DFT results

Within HSE06 on r2SCAN geometries, an O atom (bonded to 2 Ga and 1 Zn; 3.74 Å from the defect) at interstitial H (charge +1; as a hydroxyl; nearest metals Zn at 2.3 Å, Ga at 2.4 Å, Zn at 2.8 Å, In at 3.0 Å and Ga at 3.1 Å) in amorphous InGaZnO4 (remark: such values missed their lab check; a learned potential made the glass; the structure isn't a minimum in HSE06; includes a lasting rearrangement of the glass) is found to have a ¹⁷O quadrupole coupling constant (C_Q) of 4.74 MHz.

Within r2SCAN, an O atom (bonded to 4 In at 2.11 to 2.28 Å) in amorphous In2O3 (pristine structure from quench run 2) (remark: such values missed their lab check; a learned potential made the glass) is found to have a ¹⁷O quadrupole coupling constant (C_Q) of 1.87 MHz and a quadrupole asymmetry parameter η of 0.74.